formula	symmetry	system	method	remark	result
(100)-oriented KMnP surface	P4/nmm, No. 129	5.7 Å film	PBE	not the ground state	average nearest-neighbor distance 2.584 Å; film thickness measured between the outermost atomic centers 4.434 Å; min. internuclear distance 2.213 Å
ordered PtGe0.5Si0.5	-	(001) thin film, about 11 Å thick (on the ordered crystal's own axes), with Pb for the outermost Si	PBEsol	-	average nearest-neighbor distance 2.469 Å; vertical height h between the lowest and highest atoms 10.47 Å; nearest-neighbour separation between a substitutional atom and the host film 2.831 Å